| formula | space group | system | theory | Debye temperature from elastic constants [K] |
|---|---|---|---|---|
| FeMn2TiO6 | R3 | - | GGA-PBEsol | 550.6 |
| InCrGaF6 | C2, #5 | - | HISS | 228.2 |
| Mo3B4 | Immm | - | HSE06 hybrid DFT | 775.3 |
| ThNF (thorium nitride fluoride) | R-3m, #166 | - | r2SCAN meta-GGA | 355.6 |
| TaPd2Au | I4/mmm, #139 | - | HSE06 hybrid DFT | 296.5 |
| Mg3Hg2Se2Te3 | Imm2 | - | r2SCAN meta-GGA | 171.4 |
| HfV2N3 | P21/m | - | GGA-PBEsol | 603.7 |
| FeH3 (iron trihydride) | Pm-3m, #221 | - | r2SCAN meta-GGA | 1033 |
| Cu3Pb | R-3m, #166 | - | PET-OMat-S (machine-learned potential) | 180.1 |
| δ-AuSn | P6_3/mmc, #194 | - | GGA-PBEsol | 168.9 |
| RuPd3Ir2Si3 | Amm2, #38 | on the lattice of RuPd3Ni2Si3 | r2SCAN meta-GGA | 380.2 |
| Ag7In | Pmmm, #47 | on the lattice of Ag7Al | GGA-PBEsol | 233.5 |